[rev-vdW-DF2] LiCaSn (P-6m2): average DOS within approximately ±0.4 eV of the Fermi level = 0.461 states/eV per atom
[PET-OMAD-S (machine-learned potential)] HfTiN2 (P4/mmm), (110) slab, 6.5 Å thick: surface energy γ = 1.35 J m-2
[PBE] HfTa2Mo2C5 (C2/m), (110) slab, 11.9 Å thick: calculated bandgap energy = 0.00 eV
[PBEsol] TaNb5As3P3 (Cm), Si_As defect (next to 4 Nb and 2 Ta), dopant: Si, 16.7%: average DOS within approximately ±0.4 eV of the Fermi level = 0.301 states/eV per atom
[PBEsol] ErAs (Fm-3m) (remark: not the ground state): unit cell dimension a = 5.718 Å, density = 8.603 g/cm^3, mean distance to the closest neighbouring atom = 2.859 Å, shortest interatomic distance d_min = 2.859 Å; vs expt.: a = 5.732 Å
[PBEsol+D3(BJ)] Zn3SSe2 (P3m1) (remark: doubtful: it includes the strain energy of another functional's geometry): heat of formation = -0.57 eV per atom
[PBEsol] Zn8SeS3Te4 (I-4m2): heat of formation = -0.53 eV per atom
[PBE] Sn2PtS3Se3 (Cm): average electron effective mass = 0.74 m₀
[PBE+D3(BJ)] β-gallium(II) sulfide (P63/mmc), atomically thin sheet, 1L: heat of formation = -0.68 eV per atom
[PBEsol] NaCl-type magnesium selenide, (001) slab, 13.6 Å thick: EA = 3.51 eV
[PBE+D3(BJ)] NbMoSe4 (Cm), Nb_Mo⁰ defect, cell size N_atoms = 36 (remark: doubtful): average DOS within approximately ±0.4 eV of the Fermi level = 0.496 states/eV per atom
[r2SCAN] Co3NiSi8 (Pm-3m), Al_Si defect, on 1 of 16 sublattice sites: average DOS within approximately ±0.4 eV of the Fermi level = 0.288 states/eV per atom
[LDA] NiSnSb2 (R3m), Fe_Ni defect, on 1 of 7 sublattice sites: average DOS within approximately ±0.4 eV of the Fermi level = 0.573 states/eV per atom
[PET-OMat-S (machine-learned potential)] PdCuSiGe3 (R3m): highest Γ-point phonon frequency of the simulation cell = 247.7 cm^-1
[LDA] TaFeP (Pnma), (010) slab, 7.1 Å thick: E_vac − EF = 4.87 eV
[r2SCAN] C15 CaPt2 (Fd-3m), Cu substituting for Pt, 1 in 16: energy of substitution = 0.97 eV